According to harmonic transition-state theory on RPBE//rev-vdW-DF2, the reaction Rh(cod)(Cp)* → Rh(Cp)* + cod* on Rh(111) precovered with 7.6 CO per nm² (1.57 nm² cell, cod: 1,5-cyclooctadiene) (remark: the barrier may be too high, as the path starts above the reactants' lowest state; any barrier to entering the layer is left out; DFT didn't follow the whole path; may be too fast, as any rise to the separated fragments isn't counted) has a log10(reaction probability per collision from the gas) at 300 °C, site blocking by the layer ignored of -34.0. At the harmonic transition-state theory on r²SCAN+rVV10//rev-vdW-DF2 level, MoO2F2* → MoOF2* + O* on Mo(110) already carrying 10.7 × 10¹⁴ CO/cm² (in-plane cell area 1.12 nm²) (remark: the same calculation in rev-vdW-DF2 missed its lab check on clean surfaces' barriers; the layer rearranges into a higher form than its reference, and a lower one may exist; any barrier to entering the layer is left out; may be too fast, as any rise to the separated fragments isn't counted) shows a log10(reaction probability per collision from the gas) at 300 °C, site blocking by the layer ignored of 0.0. According to harmonic transition-state theory on r²SCAN+rVV10//rev-vdW-DF2, the reaction Ru(CH2CHCHCH2)(PhEt)* → Ru(CH2CHCHCH)(PhEt)* + H* on Ru(10-15) precovered with 5.9 CO per nm² (1.69 nm² cell, PhEt: ethylbenzene) (remark: the same calculation in rev-vdW-DF2 missed its lab check on clean surfaces' barriers; any barrier to entering the layer is left out; may be too fast, as any rise to the separated fragments isn't counted) has a log10(reaction probability per collision from the gas) at 300 °C, site blocking by the layer ignored of 0.0. According to harmonic transition-state theory on RPBE//rev-vdW-DF2, the elementary step SiH3N(CH3)2* → N(CH3)2* + SiH3* on NiSi(111) (Ni/Si termination) precovered with 1.3 N,N'-diisopropylacetamidinate per nm² (1.54 nm² cell, iPr-amd: N,N'-diisopropylacetamidinate) (remark: only an estimate, as no saddle converged; may be too fast, as any rise to the separated fragments isn't counted) has a log10(reaction probability per collision from the gas) at 300 °C, site blocking by the layer ignored of -18.1. According to harmonic transition-state theory on RPBE//rev-vdW-DF2, the decomposition of adsorbed MoF6 to adsorbed MoF5 and adsorbed F on silicon-terminated tetragonal MoSi2(112) with 7.3 preadsorbed fluorine atoms per square nanometer (in-plane cell area 1.24 nm²) (remark: the surface itself rearranges; the layer rearranges into a higher form than its reference, and a lower one may exist; may include a further rebuilding of the surface; any barrier to entering the layer is left out; the saddle is mainly another motion than the bond's breaking; may be too fast, as any rise to the separated fragments isn't counted) has a log10(reaction probability per collision from the gas) at 300 °C, site blocking by the layer ignored of -8.5. According to harmonic transition-state theory on r²SCAN+rVV10//rev-vdW-DF2, the dissociation of adsorbed CH3CH(CH3)OH into adsorbed CH3C(CH3)OH and H on the Ir(111) surface precovered with 1.9 MeCp ligands per nm² (in-plane cell area 1.61 nm²) (remark: the same calculation in rev-vdW-DF2 missed its lab check on clean surfaces' barriers; any barrier to entering the layer is left out; may be too fast, as any rise to the separated fragments isn't counted) has a log10(reaction probability per collision from the gas) at 300 °C, site blocking by the layer ignored of -2.1. According to harmonic transition-state theory on RPBE//rev-vdW-DF2, SiH3Cl* → SiH2Cl* + H* on F-precovered, Si-terminated TaSi2(10-12) (15.7 F/nm²) (in-plane cell area 1.53 nm²) (remark: the layer has a lower arrangement that the search missed; the surface itself rearranges; counts from the reactant's rearranged layer; the top may be too high, as its layer is in a higher form than the reactant's; the search may have missed a lower arrangement of the layer; may include a further rebuilding of the surface; the saddle is mainly another motion than the bond's breaking) has a log10(reaction probability per collision from the gas) at 300 °C, site blocking by the layer ignored of -18.2. According to harmonic transition-state theory on RPBE//rev-vdW-DF2, the surface reaction SiCl4_ad → SiCl3_ad + Cl_ad on Si-terminated WSi2(112) (tetragonal phase) in the presence of 12.1 coadsorbed O per nm² (in-plane cell area 1.24 nm²) (remark: the barrier may be too high, as the path starts above the reactants' lowest state; the surface itself rearranges; the layer rearranges into a higher form than its reference, and a lower one may exist; may include a further rebuilding of the surface; the barrier may be too low, as DFT didn't follow the whole path; may be too fast, as any rise to the separated fragments isn't counted) has a log10(reaction probability per collision from the gas) at 300 °C, site blocking by the layer ignored of -26.2.